First-principles data

Compound & System & Theory & Remark & Result \\
\hline
Ta at the coincidence interface of Cu(111) with C-terminated 3C-SiC(-1-1-1) & one solute atom per 0.72 nm², matched at 13:9 surface cells, rotated by 13.9°, SiC strained by -1.4% and -1.4% & r²SCAN & not checked against measurements; an idealized interface, with no sites tried inside the SiC & fracture-surface segregation energy of a solute in Cu, from a bulk substitutional site to the Cu fracture surface, negative if bound -0.25 eV \\
Mo in the symmetric tilt Σ3(112)/[1-10] GB of fcc Cu & one solute atom per 0.63 nm² & r²SCAN & not checked against measurements & E(solute at its as-cleaved free-surface site) − E(solute on a substitutional site in bulk Cu) 0.25 eV \\
yttrium at the coincidence-lattice interface of copper (111) with the nitrogen-terminated (111) face of TiN & one solute atom per 0.66 nm², matched at 4:3 surface cells, rotated by 30°, TiN strained by -2.4% and -2.4% & r²SCAN & not checked against measurements; an idealized interface, with no sites tried inside the TiN; may depend strongly on the coverage; the two sides sheared, so it depends on the coverage & ΔE_seg (free surface) for a solute moving from a bulk Cu substitutional site onto the TiN fracture surface, negative if bound -5.62 eV \\
Ar segregated to the coincidence interface between Cu(111) and Ru(0001) & one solute atom per 0.72 nm², matched at 13:12 surface cells, rotated by 16.1°, Ru strained by -2.7% and -2.7% & r²SCAN & not checked against measurements; an idealized interface, with no sites tried inside the Ru; the conductor would break within itself first & impurity segregation energy at the cleaved Ru surface with respect to a substitutional site in the Cu bulk (negative values favour segregation) -6.03 eV \\